Calculated properties

Formula  System  Method  Remark  Log10 of the net rate per site in s⁻¹, ignoring competing reactions (150 °C)  Log10 of the net rate per site in s⁻¹, ignoring competing reactions (250 °C)  Log10 of the net rate per site in s⁻¹, ignoring competing reactions (350 °C)
amorphous SiO2 film surface with an areal OH density of 4.1/nm²  reaction O-H* + Hf(OtBu)4 → O-Hf(OtBu)3* + tBuOH (Hf(OtBu)4 = tetrakis(tert-butoxo)hafnium) at a full inhibitor layer of butylphosphonic acid (bound by BuPO3H2 + OH* → PC4H10O3* + H2O; 3.4 per nm²), 1.45 nm² surface unit cell, gas-phase pressure of 10 Pa  transition-state theory on r²SCAN+rVV10  not checked against measurements; crowded by its periodic images; from a constrained structure, not a true saddle; one patch of a glass that a learned potential made; other bonds change too; the final products' energy is unknown; the slab has a lower form; with estimated vibrations  -77.7  -64.5  -55.4